Calculations on a 2D form of GaS with rev-vdW-DF2 yield a VBM depth below vacuum of 6.45 eV.

With PBE+D3(BJ), we obtain for a 2D form of PtSe2 (bilayer, 180° twist, Se on top of Se) a VBM depth below vacuum of 5.35 eV.

With DFT-HSE06, we obtain for a 2D form of BiSbSe3 (double layer, interlayer rotation 180°, Se at the Bi top site) (remark: doubtful) a VBM depth below vacuum of 5.68 eV.

Calculations on a 2D form of WO2 (bilayer, 180° twist, O above a hollow site) with DFT-PBE yield a VBM depth below vacuum of 6.28 eV.

With PBEsol+D3(BJ), we obtain for a 2D form of Bi2SSe2 (bilayer, parallel stacking, Se over S) a VBM depth below vacuum of 5.46 eV.

With PBE+D2, we obtain for a sheet of In2SeS (two layers, turned 180°, Se over S) (remark: doubtful) a VBM depth below vacuum of 6.17 eV.

Calculations on a 2D form of SnSb2Se2Te2 with PBE+D3(BJ) (remark: doubtful) yield a VBM depth below vacuum of 5.04 eV.

With DFT-HSE06, we obtain for a 2D form of Sb2Se2Te (parallel-stacked bilayer, Se on top of Se) (remark: doubtful) a VBM depth below vacuum of 4.71 eV.

With DFT-r2SCAN, we obtain for a sheet of PtO2 (two layers, turned 180°, O over a deeper O) a VBM depth below vacuum of 7.38 eV.

Calculations on a 2D form of NiBr2 (bilayer, 180° twist, Br on top of Br) with PBE+D3(BJ) yield a VBM depth below vacuum of 5.90 eV.

With DFT (LDA), we obtain for a 2D form of GeSb2Te4 (remark: doubtful) a VBM depth below vacuum of 4.76 eV.

Calculations on a sheet of WSeTe (two layers, parallel, Te over Se) with optB86b-vdW (remark: doubtful) yield a VBM depth below vacuum of 5.46 eV.

With rev-vdW-DF2, we obtain for a 2D form of PtS2 (parallel-stacked bilayer, S on top of S) a VBM depth below vacuum of 6.16 eV.

Calculations on a 2D form of InS (bilayer, 180° twist, S on top of S) with PBE+D3(BJ) yield a VBM depth below vacuum of 6.18 eV.

With rev-vdW-DF2, we obtain for a 2D form of WTe2 (bilayer, parallel stacking, Te over W) (remark: doubtful) a VBM depth below vacuum of 4.92 eV.

With DFT (LDA), we obtain for a 2D form of BiSbTe3 a VBM depth below vacuum of 5.35 eV.

Calculations on a 2D form of ordered GaTe0.5Se0.5 (bilayer, parallel stacking, Te over Se) with r2SCAN+D3(BJ) (remark: doubtful) yield a VBM depth below vacuum of 5.70 eV.

With DFT-HSE06, we obtain for a 2D form of Zn2PBr (remark: doubtful) a VBM depth below vacuum of 4.75 eV.

With DFT (LDA), we obtain for a 2D form of AsSbSe2Te (double layer, interlayer rotation 180°, Se at the Te top site) (remark: doubtful) a VBM depth below vacuum of 5.27 eV.

Calculations on a 2D form of MoSTe (bilayer, parallel stacking, Te over S) with DFT (LDA) (remark: doubtful) yield a VBM depth below vacuum of 5.95 eV.

With rev-vdW-DF2, we obtain for a sheet of Ge2Sb2S5 (two layers, parallel, S over Sb) a VBM depth below vacuum of 5.62 eV.

Calculations on a 2D form of PtSSe with r2SCAN+rVV10 (remark: doubtful) yield a VBM depth below vacuum of 6.64 eV.

Calculations on a 2D form of WS2 (double layer, interlayer rotation 180°, S at the W top site) with HSE06@PBE yield a VBM depth below vacuum of 5.48 eV.

Calculations on a 2D form of InGaSeTe (bilayer, parallel stacking, Se over Te) with HSE06@PBE (remark: doubtful) yield a VBM depth below vacuum of 4.95 eV.